Computed values

BLYP run on Ba-Zn-Ga compound BaZnGa (Imm2, #44) finished: DOS near EF (about ±0.2 eV) = 0.557 states/eV per atom
HSE06 run on In2B3P4As (R3m, #160) finished: cell volume per atom = 16.5 Å^3/atom
r2SCAN run on ZrVB4 (Immm), on the lattice of TaVB4 finished: DOS near EF (about ±0.2 eV) = 0.308 states/eV per atom, orientationally averaged unscreened plasma frequency = 5.575 eV, ⟨ρλ⟩ (orientational average) = 9.728 10⁻¹⁶ Ω m²
r2SCAN run on Ru-Rh-Zn compound RuRh2Zn (I-4m2, #119) finished: room-temperature resistivity = 16.7 μΩ cm